Computed values

Calculations on Hf2AlC in C2/m with r2SCAN meta-GGA yield a V/N of 17 Å3/atom.
Calculations on V3Mo in Fm-3m with MS-PBEl yield a V/N of 14 Å3/atom.
Calculations on NbMoSeTe3 in P3m1 ((0001) plane strained biaxially by -1.5%) with r2SCAN+rVV10 yield a V/N of 25 Å3/atom.
With MACE-MPA-0+D3(BJ) (machine-learned potential), we obtain for ordered Na1.5Li0.5SrO2 in Cm ((100) plane strained biaxially by -1%) a V/N of 14 Å3/atom.